Cu2Co [P-3m1] / HSE06 hybrid DFT / calculated energy gap 0.00 eV